Simulation summary

Calculations on Cs3AuCl2 (I4/mmm) with r²SCAN yield a conduction-band effective mass of 0.47 m_0.